First-principles data

Calculations on Pt4HfSe10 [P-3m1] with r2SCAN+D3(BJ)-ATM yield an electronic DOS in a window of about ±0.4 eV centered on the Fermi energy of 0.161 states/eV per atom. Calculations on Te substituting for Se (5-fold site) in Pd3Se4 [P-1] (1 in 20) with DFT-r2SCAN yield an electronic DOS in a window of about ±0.4 eV centered on the Fermi energy of 0.463 states/eV per atom. With HSE12s, we obtain for a neutral antimony antisite on the titanium site in V5TiSb2 [P-4m2] (32-atom cell) an electronic DOS in a window of about ±0.4 eV centered on the Fermi energy of 0.502 states/eV per atom. With DFT-PBEsol, we obtain for Al3Pd5 [Pbam] an electronic DOS in a window of about ±0.4 eV centered on the Fermi energy of 0.330 states/eV per atom.